{"formula": "Ce4PAt5", "sg": "C2/m", "xc": "HSE06 hybrid DFT", "calculated Eg [eV]": 0.00}
{"formula": "CuPO3", "sg": "C2/m", "xc": "HSE06 hybrid DFT", "calculated Eg [eV]": 3.07}
{"formula": "CrCs2H4F10", "sg": "P21/c", "xc": "HSE06 hybrid DFT", "calculated Eg [eV]": 3.33}
{"formula": "Lu2BaO4", "sg": "Fd-3m", "xc": "HSE06 hybrid DFT", "calculated Eg [eV]": 4.44}
{"formula": "Pt3CrLa2As4", "sg": "P-4m2", "xc": "HSE06 hybrid DFT", "calculated Eg [eV]": 0.00}
{"formula": "ZnMgEuN2", "sg": "P3m1", "xc": "r2SCAN meta-GGA", "calculated Eg [eV]": 0.00}
{"formula": "Sn3Eu", "sg": "Pm-3m", "xc": "r2SCAN meta-GGA", "calculated Eg [eV]": 0.00}
{"formula": "MoGa2MnO8", "sg": "Cmmm", "xc": "HSE06 hybrid DFT", "calculated Eg [eV]": 1.85}
{"formula": "ZnC", "sg": "P63/mmc", "xc": "HSE06 hybrid DFT", "calculated Eg [eV]": 0.00}
{"formula": "CaOHCl", "sg": "P63mc", "xc": "HSE06 hybrid DFT", "calculated Eg [eV]": 6.90}
{"formula": "TiS2O8", "sg": "C2/m", "xc": "HSE06 hybrid DFT", "calculated Eg [eV]": 3.92}
{"formula": "C14H6Br2S4", "sg": "P21/c", "xc": "HSE06 hybrid DFT", "calculated Eg [eV]": 2.38}
{"formula": "K2PuPd3H12", "sg": "R-3m", "xc": "HSE06 hybrid DFT", "calculated Eg [eV]": 0.00}
{"formula": "C6H2N14O4", "sg": "P21/c", "xc": "HSE06 hybrid DFT", "calculated Eg [eV]": 3.37}
{"formula": "SrSn4Te5", "sg": "Immm", "xc": "HSE06 hybrid DFT", "calculated Eg [eV]": 0.69}
{"formula": "ScCuSe2", "sg": "C2/m", "xc": "GW (G0W0 from r2SCAN)", "calculated Eg [eV]": 1.56}